triclinic La2NiIrO6 (space group P-1) / HSE / largest magnitude of the magnetisation integrated over one Ni-centred atomic sphere 1.69 μB / largest magnitude of the magnetisation integrated over one Ir-centred atomic sphere 0.51 μB
orthorhombic CsOsWO6 (space group Imma) / r2SCAN shifted to the HSE06 gap / calculated absorption onset energy minus bandgap 0.40 eV / photon energy at which the direct absorption coefficient reaches 10 μm⁻¹ 2.30 eV / absorption coefficient at 589 nm from direct transitions 0.28 per μm / photovoltaic efficiency limit of a 0.5 μm film from direct optical transitions 15.5 %
half-Heusler MgPtSb / r²SCAN / average Bader charge of Mg 1.63 e / average Bader charge of Pt -1.73 e / average Bader charge of Sb 0.10 e
rhombohedral Li4Dy3ScSe8 (space group R-3m) / r2SCAN shifted to the HSE06 gap / long-wavelength index of refraction 2.51 / high-frequency dielectric constant 6.31 / index of refraction n for 589 nm light 2.71 / Δn (long-wavelength limit) 0.127 / birefringence (λ = 589 nm) 0.186 / photon energy at which the direct absorption coefficient reaches 1 μm⁻¹ 2.98 eV
rhombohedral YbSnF6 (space group R-3) / r²SCAN / tin 5p occupation number per atom 0.7 / centroid of the occupied Sn 5p PDOS (EF = 0) -9.14 eV / fluorine 2p occupation number per atom 5.6 / centroid of the occupied F 2p PDOS (EF = 0) -7.53 eV
CaMo2Si2C (space group P4/mmm) / r²SCAN / 3d-projected local density of states at the Fermi level per eV per calcium atom 0.15 / 4d-projected local density of states at the Fermi level per eV per molybdenum atom 0.86 / 3p-projected local density of states at the Fermi level per eV per silicon atom 0.21 / 2p-projected local density of states at the Fermi level per eV per carbon atom 0.15
monoclinic CuCoTe4 (space group C2/m) / r²SCAN / principal component of the electric field gradient at the copper site -3.23 ×10²¹ V/m² / EFG asymmetry parameter η at the Cu site 0.13 / absolute value of the nuclear quadrupole coupling constant of copper 17.2 MHz / highest-frequency Cu NQR line 8.60 MHz / principal component of the electric field gradient at the cobalt site 0.96 ×10²¹ V/m² / EFG asymmetry parameter η at the Co site 0.31
orthorhombic MgRh6Ga5 (space group Immm) / r²SCAN / Drude plasma energy ħΩ_p 4.31 eV / RMS Fermi velocity 7.92 ×10⁵ m/s / ρ0λ product 23.2 ×10⁻¹⁶ Ω m² / minimum plasma frequency 4.04 eV / max. plasma freq. 4.69 eV / figure of merit ρλ along the optimal transport axis 20.4 ×10⁻¹⁶ Ω m²
monoclinic Rb2KUCl6 (space group C2/m) / r2SCAN+U / average Bader volume of Rb 31.0 Å3 / average Bader volume of K 21.1 Å3 / average Bader volume of U 21.6 Å3 / average Bader volume of Cl 38.9 Å3
rhombohedral InSbS2 (space group R-3m) / r2SCAN+rVV10 / average Bader volume of In 14.4 Å3 / average Bader volume of Sb 32.5 Å3 / average Bader volume of S 25.7 Å3
orthorhombic GaS (space group Pnnm) / r²SCAN / electron effective mass me* along the b direction 0.50 mₑ / electron effective mass me* along the c direction 0.83 mₑ / electron effective mass along a 1.0 mₑ
LiGeSbO5 (space group C2/c) / r²SCAN / formation energy relative to the convex hull 24 meV/atom / E_coh per atom 4.59 eV/atom / D_calc 5.01 g/cm³ / E_form (SOC) -1.810 eV/atom